Calculated properties

r2SCAN+rVV10 predicts that a Ge atom (bonded to 4 C) of gaseous tetramethylgermane (GeMe4) (free molecule) has an interatomic distance between bonded Ge and C atoms of 1.95 Å.